Simulation summary

When the reaction SiCH3* → CH3* + Si* on Mo/Si-terminated tetragonal MoSi2(110) is calculated with optB88-vdW//rev-vdW-DF2 (remark: the same calculation in rev-vdW-DF2 missed its lab check), the forward barrier E_a,fwd, referenced to the adsorbed reactant is 1.06 eV.

When N(CH3)2* dissociation to CH3NCH2* + H* at the (111) surface of platinum is calculated with RPBE//rev-vdW-DF2, the forward barrier E_a,fwd, referenced to the adsorbed reactant is 0.36 eV.

We ran RPBE//rev-vdW-DF2 on Mo(N(CH3)2)4* -> Mo(CH3NCH2)(N(CH3)2)3* + H* on Mo(321) with 6.6×10¹⁴ CO cm⁻² preadsorbed (supercell area of 1.67 nm²) (remark: the layer rearranges into a higher form than its reference, and a lower one may exist; the reactant is unbound in this method, so this means little) and found that its forward barrier E_a,fwd, referenced to the adsorbed reactant is 0.71 eV.

We ran RPBE//rev-vdW-DF2 on the elementary step CHN(CH)CH2CH2N* → CHN(CH)CH2CHN* + H* at the Co/Si-terminated (110) surface of CoSi2 and found that its forward barrier E_a,fwd, referenced to the adsorbed reactant is 1.56 eV.

When the reaction cyclo[CCCHCHCHCH]* → cyclo[CCCCHCHCH]* + H* on Si-terminated tetragonal WSi2(112) precovered with 14.5 Si per nm² (supercell area of 1.24 nm²) is calculated with RPBE//rev-vdW-DF2 (remark: the surface itself rearranges; an adsorbed state may be short-lived; the barrier may be far too high, as the path may not begin at the reactant's lowest pose; the search may have missed a lower arrangement of the layer), the forward barrier E_a,fwd, referenced to the adsorbed reactant is 2.51 eV.

We ran optB88-vdW//rev-vdW-DF2 on breakdown of CH2CO already adsorbed on Al/Ru-terminated RuAl(110) into CH2* and CO* (remark: the same calculation in rev-vdW-DF2 missed its lab check; the saddle is mainly another motion than the bond's breaking) and found that its forward barrier E_a,fwd, referenced to the adsorbed reactant is 0.65 eV and its saddle-point energy with respect to the gaseous reactant is -1.42 eV.

We ran optB88-vdW//rev-vdW-DF2 on breakdown of CCHCHCCCHCHC already adsorbed on iridium (100) into CHCHCCCHCHC* and adsorbed C (remark: the same calculation in rev-vdW-DF2 missed its lab check) and found that its forward barrier E_a,fwd, referenced to the adsorbed reactant is 1.48 eV.

We ran r²SCAN+rVV10//rev-vdW-DF2 on breakdown of CCHCHCHC already adsorbed on rhodium (100) into CHCHCHC* and adsorbed C (remark: the same calculation in rev-vdW-DF2 missed its lab check) and found that its forward barrier E_a,fwd, referenced to the adsorbed reactant is 1.39 eV.

When dissociation of adsorbed NiI2 into NiI* and I* on Al-terminated NiAl(100) is calculated with r²SCAN+rVV10//rev-vdW-DF2 (remark: the same calculation in rev-vdW-DF2 missed its lab check), the forward barrier E_a,fwd, referenced to the adsorbed reactant is 0.07 eV.

We ran RPBE//rev-vdW-DF2 on the reaction HCHO* → HCO* + H* on Ru(0001) precovered with 1.3 dmpd per nm² (1.59 nm² cell, dmpd: 2,4-dimethylpentadienyl) and found that its forward barrier E_a,fwd, referenced to the adsorbed reactant is 0.26 eV.

When dissociation of adsorbed CH3NH2 into CH2NH2* and H* on Al-terminated Ni2Al3(10-11) is calculated with r²SCAN+rVV10//rev-vdW-DF2 (remark: the same calculation in rev-vdW-DF2 missed its lab check), the forward barrier E_a,fwd, referenced to the adsorbed reactant is 1.40 eV and the saddle-point energy with respect to the gaseous reactant is -0.02 eV.

We ran optB88-vdW//rev-vdW-DF2 on the AlHCl* → AlH* + Cl* step on Al-terminated D0₂₃-ZrAl3(110) (remark: the same calculation in rev-vdW-DF2 missed its lab check) and found that its forward barrier E_a,fwd, referenced to the adsorbed reactant is 0.23 eV.

We ran rev-vdW-DF2 on the reaction SiCl4* → SiCl3* + Cl* on Ni/Si-terminated NiSi(111) precovered with 2.6 PF3 per nm² (1.16 nm² cell) (remark: this method missed its lab check on clean surfaces' barriers) and found that its forward barrier E_a,fwd, referenced to the adsorbed reactant is 0.70 eV, its saddle-point energy with respect to the gaseous reactant is 0.31 eV and its transition-state destabilization relative to the clean surface, both energies referenced to the gas (positive = less stable) is 0.20 eV.

We ran r²SCAN+rVV10//rev-vdW-DF2 on the reaction SiH3CH3* → CH3* + SiH3* on Si-terminated C54-TiSi2(111) precovered with 3.7 N(CH3)2 per nm² (1.36 nm² cell) (remark: the same calculation in rev-vdW-DF2 missed its lab check on clean surfaces' barriers; the layer rearranges into a higher form than its reference, and a lower one may exist) and found that its forward barrier E_a,fwd, referenced to the adsorbed reactant is 1.92 eV, its E_a,rev (from separately adsorbed products) is 1.54 eV and its saddle-point energy with respect to the gaseous reactant is 1.63 eV.

When the decomposition of surface-bound SiF2 to surface-bound SiF and F on Si-terminated ZrSi2(021) (c < a < b) is calculated with RPBE//rev-vdW-DF2 (remark: the barrier may be too low, as DFT didn't follow the whole path), the forward barrier E_a,fwd, referenced to the adsorbed reactant is 0.73 eV and the saddle-point energy with respect to the gaseous reactant is -0.98 eV.

When the reaction CH2C(C)CH2* → CH2C(C)CH* + H* on Al/Cu-terminated η2-CuAl(001) (axes b < c < a) is calculated with r²SCAN+rVV10//rev-vdW-DF2 (remark: the same calculation in rev-vdW-DF2 missed its lab check), the forward barrier E_a,fwd, referenced to the adsorbed reactant is 2.11 eV.